{"formula": "LiGaO2", "sg": "I-42d", "xc": "DFT (r2SCAN)", "ε_s": 6.6, "experiment": "LiGaO2 (Pna21): static permittivity = 8.5 (for longitudinal-wave transducer element)"}
{"formula": "GaGeMg", "sg": "P4/nmm", "xc": "r2SCAN, from the Fermi surface", "average plasma frequency [eV]": 7.31}
{"formula": "LiLuTl6", "sg": "Fm-3m", "xc": "PBEsol with the coupling to phonons", "γ [mJ/(mol K²)]": 15.26}
{"formula": "Ba2FeIO6", "sg": "Fm-3m", "xc": "r2SCAN, averaged at 300 K", "direction-averaged hole mass [m₀]": 0.32}
{"formula": "BrI3Tl2", "sg": "P4/mmm", "xc": "r2SCAN+rVV10", "formation enthalpy [eV atom⁻¹]": -0.54}
{"formula": "GeCN2", "sg": "P2/c", "xc": "DFT (r2SCAN)", "crystallographic density D_x [g cm⁻³]": 2.71, "formation energy ΔE_cp relative to the most competing phases [meV per atom]": 340, "E_coh [eV atom⁻¹]": 5.03}
{"formula": "Tc2RuC", "sg": "P-6m2", "xc": "linear response in r2SCAN", "electron-phonon coupling parameter λ_el-ph": 0.43}
{"formula": "AlF6LiRb2", "sg": "P-3m1", "xc": "DFT (r2SCAN)", "magnetization M [μB/atom]": 0.00}
{"formula": "AlBaGe", "sg": "P-6m2", "xc": "DFT (r2SCAN)", "volume per atom [Å3/atom]": 28.5}
{"formula": "N3PTi", "sg": "C2/c", "xc": "DFT (r2SCAN)", "formation enthalpy [eV atom⁻¹]": -1.02}
{"formula": "LiNbTe2", "sg": "P21/m", "xc": "DFT (r2SCAN)", "magnetization M [μB/atom]": 0.00}
{"formula": "Cs2I6LaLi", "sg": "C2/m", "xc": "r2SCAN+rVV10", "magnetization M [μB/atom]": 0.00}
{"formula": "OsReO6", "sg": "P4/mmm", "xc": "DFT (r2SCAN)", "crystallographic density D_x [g cm⁻³]": 7.49}
{"formula": "TaMoS4", "sg": "Cm", "xc": "DFT (r2SCAN)", "magnetization M [μB/atom]": 0.00}
{"formula": "Tl4MoO5", "sg": "C2", "xc": "DFT (r2SCAN)", "crystallographic density D_x [g cm⁻³]": 8.66, "formation energy ΔE_cp relative to the most competing phases [meV per atom]": 38, "E_coh [eV atom⁻¹]": 4.15}
{"formula": "InLa2Ni2", "sg": "Cmmm", "xc": "DFT (r2SCAN)", "formation enthalpy [eV atom⁻¹]": -0.45}
{"formula": "BaN4SrTh2", "sg": "R-3m", "xc": "r2SCAN+rVV10", "formation enthalpy [eV atom⁻¹]": -1.53}
{"formula": "Mo2Ti3Zn", "sg": "P-3m1", "xc": "DFT (r2SCAN)", "r2SCAN resistivity of a square wire of width 8 nm at room temperature [μΩ·cm]": 58.7}
{"formula": "LiMg2Zr", "sg": "P4/mmm", "xc": "DFT (r2SCAN)", "crystallographic density D_x [g cm⁻³]": 2.84, "E_coh [eV atom⁻¹]": 2.67, "electronic density of states at the Fermi level N(E_F) [per eV per atom]": 0.522}
{"formula": "PdAuSb2", "sg": "P-3m1", "xc": "isotropic Eliashberg theory in PBEsol", "superconducting T_c within the isotropic approximation to Eliashberg theory [K]": 0.8}
{"formula": "Y2PBr2", "sg": "R-3m", "xc": "r2SCAN+rVV10", "formation enthalpy [eV atom⁻¹]": -2.04}
{"formula": "B6CrV2", "sg": "P6/mmm", "xc": "DFT-PBEsol", "remark": "the magnetic order is undecided", "largest atom-resolved magnetic moment [Bohr magnetons]": 0.88, "volume magnetization μ_0M [T]": 0.00, "Fermi-level spin polarization magnitude [%]": 0.0, "energy change from FM to the most stable non-FM ordering [meV per magnetic atom]": -2}
{"formula": "CaGe2Rh2", "sg": "I4/mmm", "xc": "r2SCAN, from the optical spectrum", "plasma frequency ω_p of the free electrons [eV]": 4.36}
{"formula": "AlCuGa", "sg": "F-43m", "case": "wavelength: 350, thickness: 10", "xc": "r2SCAN, for the best-conducting or the mean polarisation", "remark": "above a zero of ε1 at 1.96 eV that is too damped to count", "energy of the first plasmon for the polarisation of highest conductivity or averaged over polarisations [eV]": 15.08}